Q: What does LDA give for anatase-phase TiO<sub>2</sub> in which 1 N and 1 F replace O atoms in a cell of 8 formula units (energetically preferred among sampled configurations, mechanically free) (remark: the same calculation in r2SCAN+rVV10 missed its lab check; these methods wrongly put other TiO2 phases below rutile)?
A: The E<sub>rel</sub> (rutile reference) is -29.9 meV per formula unit.